Computed values

Calculations on a Zn atom (bonded to 5 O; 3.46 Å from the defect) at interstitial H (charge -1; as H on metal; nearest metals Ga at 1.6 Å, Zn at 2.3 Å, Zn at 2.4 Å, Ga at 2.7 Å and Zn at 3.1 Å) in a-InGaZnO (In:Ga:Zn = 1:3:2) with r2SCAN (remark: not checked against measurements; a learned potential made the glass; usually not the lowest form at this charge; without the cell's charged background, about 0.2 eV higher per unit of positive charge; with the core hole its sign may differ) yield an initial-state contribution to the Zn 1s binding energy shift from the average over Zn atoms in the defect-free film of 0.20 eV and a defect-induced initial-state shift in the Zn 1s binding energy of the same atom of -0.11 eV.

Calculations on gaseous Cu(acac)(CNMe) (name: (acetylacetonato)(methyl isocyanide)copper) with binary-encounter-Bethe (BEB) theory on G0W0 levels//ωB97X-D3(BJ) (remark: not checked against measurements) yield an electron-impact ionisation rate coefficient for Maxwellian electrons at kT = 2 eV of 1.1e-15 m³/s, an electron-impact ionisation rate coefficient for Maxwellian electrons at kT = 3 eV of 6.6e-15 m³/s, an electron-impact ionisation rate coefficient for Maxwellian electrons at kT = 5 eV of 3.7e-14 m³/s and an electron-impact ionisation rate coefficient for Maxwellian electrons at kT = 10 eV of 1.8e-13 m³/s.

Calculations on gas-phase abstraction from MoOCl3 by SiCl3 to form MoOCl2 and SiCl4 with transition-state theory with Eckart tunneling on ωB97M-V//ωB97X-D3(BJ) (remark: not checked against measurements; overstated, as the saddle lies below the reactants) yield a log10 of the per-collision reaction probability at 100 °C in the high-pressure limit of -0.3, a log10 of the per-collision reaction probability at 200 °C in the high-pressure limit of -1.5, a log10 of the per-collision reaction probability at 300 °C in the high-pressure limit of -2.4 and a log10 of the per-collision reaction probability at 400 °C in the high-pressure limit of -3.0.

Calculations on a Se-for-N substitution in beta-Si3N4 (charge -2, spin 1/2, on the N site with 3 Si at a mean 1.74 Å, about C1 symmetry, nucleus: Si with 3 N at 1.79 to 1.86 Å, 1 Se at 2.36 Å and 1 Si at 2.45 Å, 2.99 Å from the atom with the most spin) with DD-PBE0 on HSE06 geometries (remark: this charge is never the stable one) yield a N↑ − N↓ in the atom's Voronoi cell of 0.104 electrons.

With r2SCAN+rVV10, we obtain for a Cl atom (bonded to Sn; accepting an H bond from O; one of 3 alike) of intact adsorbed SnCl4 on amorphous HfO2 surface with OH at an areal density of 6.7 nm⁻² (adsorbed at an areal density of 0.84/nm²) (remark: one small patch, and a learned potential made the glass) a d(Cl–Sn) of 2.42 Å, an accepted H-bond length (H···acceptor, O donor) of 2.21 Å and a height z (z = 0 at the top heavy atom of the adsorbate-free surface) of 0.6 Å.

With HSE06, we obtain for a Sn-for-Ga substitution adjacent to a S-for-As substitution in GaAs (lowest-energy configuration for each charge state) (remark: the pair may not be bound) a (+2/0) transition level above the valence band of 0.86 eV, a pressure coefficient of ε(+2/0) − EV of -2 meV/GPa and a pressure dependence of the (+2/0) level depth below EC, d(EC − ET)/dP of 119 meV/GPa.

With rev-vdW-DF2, we obtain for the reaction AlCpI2* → AlI2* + (Cp)* on Al/Cu-terminated η2-CuAl(001) (axes b < c < a) (remark: this method missed its lab check; an adsorbate's ring lies on the surface, and has nearly left its metal) an activation barrier relative to the adsorbed reactant of 0.96 eV.

Calculations on a Pd-for-Al substitution in Al7BN8 (Cm) (alloy with ordered site occupancy, 4b crystallographic site with 4 adjacent nitrogen atoms, 1.90 Å away on average) with r2SCAN (remark: this charge state isn't settled) yield a Bader charge on Pd for defect charge state q = -1 of 0.43 e.

Calculations on a freestanding 0.66-nm-thick (112)-oriented thin film of NbP (I4_1md) (thickness: 6 atomic layers, non-equivalent faces, top termination: Nb, top-side adsorbate: H (ordered, 3.4 atoms/nm²), T = 300 K, J ∥ [11-1]) with PBEsol + non-self-consistent spin-orbit coupling on rescaled r2SCAN geometries (remark: not checked against measurements; for the clean film: functionals differ widely on its moments) yield a ballistic conductance normalized to the clean-film value in the same crystallographic direction of 0.627.

With RPBE//rev-vdW-DF2, we obtain for dissociation of adsorbed Ti(C6H6)2 into adsorbed Ti(C6H6) and C6H6 on the Si-terminated (111) surface of C54 TiSi2 carrying 8.8 Cl atoms per nm² (1.82 nm² of surface per periodic cell) (remark: the layer has a lower arrangement that the search missed; the barrier may be far too high, as the path may not begin at the reactant's lowest pose; the surface itself rearranges; the layer rearranges into a higher form than its reference, and a lower one may exist; may include a further rebuilding of the surface; any barrier to entering the layer is left out; DFT didn't follow the whole path) an ETS relative to the gas-phase reactant of 0.35 eV.

Calculations on an O-for-N substitution adjacent to a Ca-for-Al substitution in AlN (charge +1, spin 1/2, about C1 symmetry, nucleus: Al with 4 N at 1.85 to 1.90 Å, 1.9 Å from the atom with the most spin) with DD-PBE0 on HSE06 geometries (remark: the isotropic part lacks core polarization) yield a ²⁷Al isotropic hyperfine coupling constant of -27.8 MHz and a ²⁷Al anisotropic hyperfine constant b (A∥ = a + 2b) of 0.87 MHz.

With r2SCAN, we obtain for vacancy-mediated Be diffusion on the La sublattice in A-La2O3 (path: the lowest for long-range travel within one plane, charge -4) (remark: the pair may not be bound; a rival form or path lies close; not checked against measurements) a migration barrier at a hydrostatic volumetric strain of -1.5% of 0.938 eV, a migration barrier at a hydrostatic volumetric strain of +1.5% of 0.658 eV, a migration energy at -2% biaxial strain in the (001) plane of 1.044 eV, a migration energy at -1% strain under uniaxial stress along [100], most favorable orientation of 0.743 eV and a migration energy at +1% strain under uniaxial stress along [100], most favorable orientation of 0.701 eV.